Calculations on ordered Hf₀.₅Ti₁.₅P (I4mm) with SevenNet-0 (machine-learned potential) yield an atomic volume of 15.4 Å³ per atom.

With DFT-r2SCAN, we obtain for ordered ZrRhSb₀.₇₅As₀.₂₅ (P4̄3m) an atomic volume of 20.3 Å³ per atom.

Calculations on TiTa (Cmmm) with DFT-PBEsol yield an atomic volume of 17.1 Å³ per atom.

With DFT-PBEsol, we obtain for chalcopyrite copper gallium telluride an atomic volume of 26.8 Å³ per atom.